Relaxed structures from a DFT study of the aqueous half-reaction [As(HPO4)(OH)4]⁻ + 2 e⁻ ⇌ [AsO(PO4)(OH)]³⁻ + 2 H2O; ligand, in any protonation state: phosphate

They can include metastable forms and fragments. Learned potentials proposed many of the starting structures.

A dissolved species (1 As, 1 H, 6 O and 1 P atoms, charge -3, singlet), relaxed in B3LYP-D4 in a continuum of water:
9
pbc="F F F"
As 1.293 1.083 0.695
O -0.384 0.891 -0.187
P -0.766 -0.405 -1.11
O -2.259 -0.264 -1.39
O -0.429 -1.639 -0.249
O 0.099 -0.339 -2.37
O 0.847 2.24 1.854
O 1.058 -0.485 1.683
H 0.541 -1.082 1.073

A dissolved species with 12 outer waters (1 As, 25 H, 18 O and 1 P atoms, charge -3, singlet), relaxed in B3LYP-D4 in a continuum of water:
45
pbc="F F F"
As 1.231 1.449 1.399
O 0.576 0.682 -0.211
P -0.468 -0.521 -0.494
O -1.769 0.136 -0.971
O -0.657 -1.281 0.828
O 0.169 -1.39 -1.574
O -0.216 2.082 2.074
O 1.355 -0.18 2.275
H 0.605 -0.736 1.937
O -0.02 2.296 4.804
H -0.058 2.271 3.815
H -0.373 1.42 5.065
O 2.495 1.204 -3.897
H 1.912 1.758 -3.315
H 2.67 1.755 -4.674
O -2.024 0.169 2.679
H -1.668 -0.486 2.03
H -1.42 0.941 2.502
O 0.455 -3.771 1.015
H 1.185 -3.65 0.374
H 0 -2.893 0.978
O -1.122 -0.321 5.179
H -1.889 -0.354 5.769
H -1.505 -0.22 4.264
O 0.369 -0.65 -4.154
H 0.301 -0.941 -3.205
H 1.157 -0.064 -4.166
O 3.56 -1.389 1.206
H 3.898 -2.017 1.862
H 2.774 -0.965 1.638
O 0.736 2.525 -2.274
H -0.086 2.264 -2.749
H 0.731 1.922 -1.496
O -1.522 1.308 -3.439
H -0.929 0.643 -3.856
H -1.686 0.915 -2.545
O 2.372 -2.818 -0.9
H 2.827 -2.296 -0.202
H 1.597 -2.259 -1.17
O -2.097 2.644 0.15
H -2.056 1.768 -0.299
H -1.417 2.54 0.861
O -3.608 -1.408 -2.213
H -3.461 -1.225 -3.152
H -2.926 -0.858 -1.746
